[HSE06 on r2SCAN geometries] amorphous InGaZnO₄ cooled from the melt at 3 K/ps, O atom (neighbours Ga at 1.82 Å (which has 4 O), Zn at 1.98 Å (5 O), Zn at 2.03 Å (4 O), In at 2.24 Å (6 O); 2.3 Å from the defect) at an O vacancy (charge +2; the missing O was bonded to 2 Ga and 2 Zn; nearest metals Ga at 2.1 Å, Zn at 2.2 Å, Zn at 2.3 Å, Ga at 2.3 Å and In at 3.4 Å) (remark: such values missed their lab check; a learned potential made the glass; the sign means little, as η is near 1): NQCC C_Q for ¹⁷O = -2.70 MHz, quadrupolar asymmetry = 0.92
[LAK on r2SCAN geometries] amorphous oxide with a metal composition of In:Ga:Zn = 3:2:1, O atom (bonded to 3 In and 1 Ga; 3.14 Å from the defect) at interstitial H (charge +1; as a hydroxyl; nearest metals In at 2.5 Å, In at 2.7 Å, In at 2.7 Å, In at 2.9 Å and Ga at 2.9 Å) (remark: such values missed their lab check; a learned potential made the glass): NQCC C_Q for ¹⁷O = -2.56 MHz
[r2SCAN with semicore states] amorphous oxide with a metal composition of In:Ga:Zn = 3:1:1, O atom (bonded to 3 In at 2.06 to 2.19 Å), sample 2, generated by quenching, no defect introduced (remark: such values missed their lab check; a learned potential made the glass): NQCC C_Q for ¹⁷O = 5.32 MHz
[LAK on r2SCAN geometries] amorphous oxide with a metal composition of In:Ga:Zn = 4:1:1, O atom (bonded to 2 In and 2 Ga at 1.93 to 2.18 Å), sample 3, generated by quenching, no defect introduced (remark: such values missed their lab check; a learned potential made the glass): NQCC C_Q for ¹⁷O = -3.22 MHz
[HSE06 on r2SCAN geometries] amorphous oxide with a metal composition of In:Ga:Zn = 2:1:1, O atom (bonded to 1 In, 1 Ga and 1 Zn; 2.79 Å from the defect) at an O vacancy holding one H (charge -1; as H on metal; the missing O was bonded to 2 In and 1 Ga; nearest metals Ga at 1.5 Å, In at 1.7 Å, In at 2.3 Å, Ga at 3.8 Å and In at 3.9 Å) (remark: such values missed their lab check; a learned potential made the glass; metals trap two of the electrons, and in HSE06 such forms are almost never as stable as charge +1): NQCC C_Q for ¹⁷O = 5.08 MHz
[LAK on r2SCAN geometries] amorphous In-Zn-O with In:Zn = 1:5, O atom (bonded to 1 In and 3 Zn; 3.20 Å from the defect) at an O vacancy holding one H (charge +1; as H on metal; the missing O was bonded to 4 Zn; nearest metals Zn at 1.9 Å, Zn at 2.0 Å, Zn at 2.0 Å, Zn at 2.8 Å and Zn at 3.1 Å) (remark: such values missed their lab check; a learned potential made the glass): NQCC C_Q for ¹⁷O = 5.80 MHz
[LAK on r2SCAN geometries] amorphous Ga-Zn-O with Ga:Zn = 1:2, O atom (bonded to 1 Ga and 3 Zn; 2.71 Å from the defect) at interstitial H (charge +1; as a hydroxyl; nearest metals Zn at 2.3 Å, Zn at 2.4 Å, Ga at 2.5 Å, Zn at 2.5 Å and Zn at 2.6 Å) (remark: such values missed their lab check; a learned potential made the glass): NQCC C_Q for ¹⁷O = 2.03 MHz
[r²SCAN] amorphous oxide with a metal composition of In:Ga:Zn = 1:2:1, O atom (bonded to 2 In and 1 Ga; 2.96 Å from the defect) at an O vacancy (charge 0; the missing O was bonded to 3 In and 1 Ga; nearest metals In at 1.3 Å, Ga at 2.0 Å, In at 2.4 Å, In at 2.5 Å and Zn at 3.1 Å) (remark: such values missed their lab check; a learned potential made the glass): NQCC C_Q for ¹⁷O = 5.77 MHz, quadrupolar asymmetry = 0.33
[r²SCAN] amorphous oxide with a metal composition of In:Ga:Zn = 1:3:2, O atom (bonded to 2 Ga and 2 Zn; 2.79 Å from the defect) at an O vacancy holding two H (charge +2; as one H on metal and a hydroxyl; the missing O was bonded to 1 Ga and 3 Zn; nearest metals Ga at 1.7 Å, Zn at 2.1 Å, Zn at 2.2 Å, Zn at 2.7 Å and Ga at 3.0 Å) (remark: such values missed their lab check; a learned potential made the glass; includes a lasting rearrangement of the glass): NQCC C_Q for ¹⁷O = 2.23 MHz, quadrupolar asymmetry = 0.83
[LAK on r2SCAN geometries] amorphous oxide with a metal composition of In:Ga:Zn = 2:1:3, O atom (bonded to 1 In and 2 Zn at 1.84 to 2.09 Å), sample 2, generated by quenching, no defect introduced (remark: such values missed their lab check; a learned potential made the glass): NQCC C_Q for ¹⁷O = 5.17 MHz
[HSE06 on r2SCAN geometries] amorphous In-Ga-Zn oxide (In:Ga:Zn = 4:2:3), O atom (bonded to 3 In; 2.68 Å from the defect) at interstitial H (charge -1; as H on metal; nearest metals Zn at 1.6 Å, Zn at 2.0 Å, Ga at 2.5 Å, In at 3.2 Å and In at 3.2 Å) (remark: such values missed their lab check; a learned potential made the glass; usually not the lowest form at this charge): NQCC C_Q for ¹⁷O = 6.99 MHz
[LAK on r2SCAN geometries] amorphous In-Zn oxide (In:Zn = 1:2), O atom (bonded to 1 In and 3 Zn; 3.73 Å from the defect) at interstitial H (charge -1; as H on metal; nearest metals Zn at 1.5 Å, In at 2.2 Å, Zn at 2.5 Å, In at 2.6 Å and Zn at 2.8 Å) (remark: such values missed their lab check; a learned potential made the glass; usually not the lowest form at this charge; includes a lasting rearrangement of the glass): NQCC C_Q for ¹⁷O = -2.08 MHz
[HSE06 on r2SCAN geometries] amorphous In-Ga-O with In:Ga = 3:1, O atom (bonded to 3 In and 1 Ga; 3.08 Å from the defect) at interstitial H (charge +1; as a hydroxyl; nearest metals In at 2.6 Å, In at 2.7 Å, In at 2.8 Å, In at 2.9 Å and In at 3.0 Å) (remark: such values missed their lab check; a learned potential made the glass; includes a lasting rearrangement of the glass): NQCC C_Q for ¹⁷O = -1.39 MHz